BiPb2TaO6 (space group Fm-3m) / PET-OMat-S (machine-learned potential) / minimum optical phonon frequency ω_min at the Γ point (imaginary modes negative) -201.8 1/cm
ε-iron monosilicide, at 2 gigapascals / DFT-PBE / minimum optical phonon frequency ω_min at the Γ point (imaginary modes negative) 209.2 1/cm
Pb2In (space group I4/mmm) / DFT-PBEsol / minimum optical phonon frequency ω_min at the Γ point (imaginary modes negative) 66.39 1/cm
Sn3Ge4Si5 (space group P3m1) / GFN1-xTB (tight binding) / minimum optical phonon frequency ω_min at the Γ point (imaginary modes negative) 21.97 1/cm
Be3PBi (space group Pmm2) / PET-OMat-S (machine-learned potential) / minimum optical phonon frequency ω_min at the Γ point (imaginary modes negative) -53.84 1/cm
ordered SnS1.75Se0.25 (space group P3m1) / PET-OMat-S+D3(BJ) (machine-learned potential) / minimum optical phonon frequency ω_min at the Γ point (imaginary modes negative) 18.25 1/cm
In3SbAs2 (space group P3m1) / DFT-PBE / minimum optical phonon frequency ω_min at the Γ point (imaginary modes negative) 33.24 1/cm
Ca3BaO (space group Pm-3m) / MACE-MPA-0 (machine-learned potential) / minimum optical phonon frequency ω_min at the Γ point (imaginary modes negative) -150.7 1/cm
Ga2ScIn3N6 (space group C2) / PET-MAD-S 1.6 (machine-learned potential) / minimum optical phonon frequency ω_min at the Γ point (imaginary modes negative) -132.4 1/cm
YSc2In2N5 (space group R-3m) / MACE-MPA-0 (machine-learned potential) / minimum optical phonon frequency ω_min at the Γ point (imaginary modes negative) 66.11 1/cm
In2NP (space group Pmc21), -1% uniaxial strain along [100] / SevenNet-l3i5+D3(BJ) (machine-learned potential) / minimum optical phonon frequency ω_min at the Γ point (imaginary modes negative) 58.51 1/cm
ordered Si0.5Sn0.5 (space group Fmmm), -3.6% biaxial strain parallel to (010) / DFT-PBEsol / minimum optical phonon frequency ω_min at the Γ point (imaginary modes negative) 54.45 1/cm
CuPt-ordered Ga0.5Al0.5As, uniaxial [0001] strain of -2.25%, laterally clamped / GFN1-xTB (tight binding) / minimum optical phonon frequency ω_min at the Γ point (imaginary modes negative) 38.86 1/cm
ordered GaP0.5As0.25Sb0.25 (space group P-42m) / GFN1-xTB (tight binding) / minimum optical phonon frequency ω_min at the Γ point (imaginary modes negative) 59.04 1/cm
LaAuO2 (space group R-3m) / revPBE+D3(BJ)+U / minimum optical phonon frequency ω_min at the Γ point (imaginary modes negative) 80.73 1/cm
CaLiBi (space group P4/nmm) / DFT-PBEsol / minimum optical phonon frequency ω_min at the Γ point (imaginary modes negative) 56.76 1/cm
MnFeNi2 (space group Pmmm) / MEAM (force field) (remark: not the ground state) / minimum optical phonon frequency ω_min at the Γ point (imaginary modes negative) 125.1 1/cm
ScGaAl2S6 (space group R3) / MACE-MPA-0 (machine-learned potential) / minimum optical phonon frequency ω_min at the Γ point (imaginary modes negative) 104.8 1/cm
ordered GaTe0.25Se0.75 (space group P3m1), under uniaxial strain of +2.4% in the [11-20] direction / SevenNet-l3i5+D3(BJ) (machine-learned potential) / minimum optical phonon frequency ω_min at the Γ point (imaginary modes negative) 14.13 1/cm
ordered Sn0.25Si0.75C (space group P-43m) / DFT-r2SCAN / minimum optical phonon frequency ω_min at the Γ point (imaginary modes negative) 228.0 1/cm / mean clamped-ion dielectric constant 7.337 / directionally averaged long-wavelength refractive index 2.709 / double refraction (ne − no) 0.000
ordered Al0.5Ga0.5P0.5As0.5 (space group Pmm2) / vdW-DF2 / minimum optical phonon frequency ω_min at the Γ point (imaginary modes negative) 102.0 1/cm
Sb4S3SeTe2, sheet, +4% uniaxial strain along a shortest lattice vector, other dimensions held / PET-OMat-S (machine-learned potential) / minimum optical phonon frequency ω_min at the Γ point (imaginary modes negative) -57.79 1/cm
ReRu2Si (space group Fm-3m) / DFT-PBEsol / minimum optical phonon frequency ω_min at the Γ point (imaginary modes negative) -47.86 1/cm
MoSSe, two-dimensional structure, -1% in-plane biaxial strain / GFN1-xTB (tight binding) / minimum optical phonon frequency ω_min at the Γ point (imaginary modes negative) 104.2 1/cm
Al3As2Sb (space group I-4m2), +2% biaxial strain parallel to (001) / DFT-PBE / minimum optical phonon frequency ω_min at the Γ point (imaginary modes negative) 73.39 1/cm
SrPbTi2O6 (space group Fm-3m) / SevenNet-0 (machine-learned potential) / minimum optical phonon frequency ω_min at the Γ point (imaginary modes negative) -154.7 1/cm
cubic perovskite CsCaCl3 (space group Pm-3m) / DFT-PBE / minimum optical phonon frequency ω_min at the Γ point (imaginary modes negative) 41.78 1/cm
HfTa (space group P4/mmm) / MACE-MPA-0 (machine-learned potential) / minimum optical phonon frequency ω_min at the Γ point (imaginary modes negative) 67.45 1/cm
α-beryllium chloride (space group Ibam), (100)-plane biaxial strain: +2%, cell clamped out of plane / MACE-MPA-0+D3(BJ) (machine-learned potential) / minimum optical phonon frequency ω_min at the Γ point (imaginary modes negative) 60.31 1/cm
TiSiC2 (space group P3m1), (0001)-plane biaxial strain: +2%, cell clamped out of plane / DFT-PBE / minimum optical phonon frequency ω_min at the Γ point (imaginary modes negative) 201.3 1/cm
ordered Cd0.25Zn0.75S (space group Pm), -2.4% biaxial strain parallel to (100) / DFT-PBEsol / minimum optical phonon frequency ω_min at the Γ point (imaginary modes negative) 47.50 1/cm / mean clamped-ion dielectric constant 6.131 / directionally averaged long-wavelength refractive index 2.476
ordered Zr0.5Ti0.5Si (space group Pmm2) / DFT-PBE / minimum optical phonon frequency ω_min at the Γ point (imaginary modes negative) 49.35 1/cm